First-principles data

N at the Σ13 (510)[001] symmetric tilt grain boundary in bcc W, one solute atom per 0.77 nm² by r²SCAN (remark: not checked against measurements) => interstitial-solute surface segregation energy, bulk W reference, as-cleaved solute position (negative for favorable segregation) -3.91 eV